compound; space group; system; theory; remark; Q (V_W mechanism, equilibrium, W-rich, from the most stable site) [eV]; equilibrium activation energy for diffusion by the W vacancy mechanism, relative to its most stable site (C-rich limit) [eV]
tungsten carbide (WC); P6̄m2; solute Rh atoms, rich limits from the elemental reference phases or the onset of spontaneous vacancy formation, neglecting secondary compound phases; r²SCAN; this method missed its lab check; 9.82; 9.36